Simulation summary

formula, symmetry, functional, volume [Å³/atom]
Ga4La2Sr, "Immm, orthorhombic", r2SCAN, 27.0
PdYP, "Pnma, orthorhombic", r2SCAN, 17.9
AlAm3O5, I4/mcm, r2SCAN, 13.9
C9H6IN, "P21/c, monoclinic", r2SCAN+rVV10, 11.5